Computed values

According to r2SCAN+rVV10, HfNb<sub>3</sub>CN<sub>3</sub> (Pm-3m) (remark: doubtful: it includes the strain energy of another functional's geometry) has a formation energy of -1.33 eV atom⁻¹.

At the DFT-HSE06 level, LaZnCu<sub>4</sub> (F-43m) shows a formation energy of -0.19 eV atom⁻¹.

According to RPA@r2SCAN, ordered Mg<sub>0.75</sub>Zn<sub>0.25</sub>O (Pm-3m) has a formation energy of -2.71 eV atom⁻¹.

According to optB86b-vdW, Rh<sub>6</sub>ZnAgGa<sub>4</sub> (I4/mmm) (remark: doubtful: it includes the strain energy of another functional's geometry) has a formation energy of -0.51 eV atom⁻¹.

According to PET-OMAD-S (machine-learned potential), HfZr<sub>2</sub>Ti<sub>3</sub>Nb<sub>3</sub>Ga<sub>3</sub> (Cmm2) has a formation energy of -0.29 eV atom⁻¹.

According to DFT-r2SCAN, AgVO3 (R-3) has a formation energy of -1.83 eV atom⁻¹.

According to DFT-r2SCAN, RbSc2Cl7 (Cmmm) has a formation energy of -2.35 eV atom⁻¹.

At the optPBE-vdW level, GeBiSe<sub>3</sub> (P-31m) shows a formation energy of -0.34 eV atom⁻¹.

According to DFT-r2SCAN, Hf<sub>5</sub>VPd<sub>4</sub> (Cmmm) has a formation energy of -0.49 eV atom⁻¹.

According to DFT (LDA), AlPtNiZn (I-4m2) (remark: doubtful: it includes the strain energy of another functional's geometry) has a formation energy of -0.65 eV atom⁻¹.

According to DFT-HSE06, Ta3Nb3Cd3Ag (Amm2) has a formation energy of 0.12 eV atom⁻¹.

At the DFT-r2SCAN level, In<sub>7</sub>NAs<sub>6</sub> (R3m) shows a formation energy of -0.24 eV atom⁻¹.

At the DFT (LDA) level, A15 V<sub>3</sub>Pd shows a formation energy of -0.16 eV atom⁻¹.

At the DFT-PBEsol level, GaAl2Sb3 (C2221) shows a formation energy of -0.12 eV atom⁻¹.

According to rMS-RPBEl, Sc3Ni2Hg (P4/mmm) has a formation energy of -0.50 eV atom⁻¹.

According to AM05, SrHfV2O8 (C2/m) (remark: doubtful: it includes the strain energy of another functional's geometry) has a formation energy of -2.84 eV atom⁻¹.

According to SG4, ordered Mg<sub>0.25</sub>Zn<sub>0.75</sub>S<sub>0.5</sub>Se<sub>0.5</sub> (C2) (remark: doubtful: it includes the strain energy of another functional's geometry) has a formation energy of -0.81 eV atom⁻¹.

According to DFT-HSE06, ordered Ge<sub>0.25</sub>Si<sub>0.75</sub> (C2/m) has a formation energy of 0.01 eV atom⁻¹.

At the DFT-HSE06 level, LaScTa2O8 (C2, no. 5) shows a formation energy of -3.27 eV atom⁻¹.

At the DFT-HSE06 level, Mg<sub>2</sub>HgN<sub>2</sub> (I4/mmm) shows a formation energy of -0.23 eV atom⁻¹.

According to DFT-r2SCAN, Ga<sub>4</sub>AlP<sub>3</sub>NSb (Cm) has a formation energy of -0.38 eV atom⁻¹.

At the DFT-HSE06 level, Zn6Ta3VO16 (Cm) shows a formation energy of -2.15 eV atom⁻¹.

At the r2SCAN+D3(BJ) level, Ga2Sb2SeSTe4 (P2/m) shows a formation energy of -0.22 eV atom⁻¹.

According to r2SCAN+SOC, BaSrPtCl (P21/m) has a formation energy of -1.53 eV atom⁻¹.

According to PET-MAD-S 1.6 (machine-learned potential), Cs<sub>4</sub>AuIBrCl (P2/m) has a formation energy of -1.64 eV atom⁻¹.

At the PET-OMAD-S (machine-learned potential) level, KLiHgSe<sub>2</sub> (I-4m2) shows a formation energy of -0.87 eV atom⁻¹.

At the DFT (LDA) level, Sr<sub>4</sub>MnPdO<sub>6</sub> (C2/m) (remark: doubtful: it includes the strain energy of another functional's geometry) shows a formation energy of -2.64 eV atom⁻¹.

According to PET-OMat-S (machine-learned potential), Cd<sub>4</sub>SnS<sub>5</sub> (I4/mmm) has a formation energy of -0.48 eV atom⁻¹.

According to DFT-r2SCAN, In<sub>4</sub>Al<sub>2</sub>As<sub>3</sub>Sb<sub>3</sub> (P3m1) has a formation energy of -0.28 eV atom⁻¹.

At the DFT-HSE06 level, Hf<sub>2</sub>ZrCN<sub>2</sub> (I4/mmm) (remark: doubtful: it includes the strain energy of another functional's geometry) shows a formation energy of -1.59 eV atom⁻¹.

At the DFT-PBEsol level, Li<sub>2</sub>SrGeSe<sub>2</sub>S<sub>2</sub> (Fmm2) shows a formation energy of -1.21 eV atom⁻¹.

At the SCAN+rVV10 level, SrPb<sub>2</sub>Br<sub>5</sub>Cl (Cm) (remark: doubtful: it includes the strain energy of another functional's geometry) shows a formation energy of -1.65 eV atom⁻¹.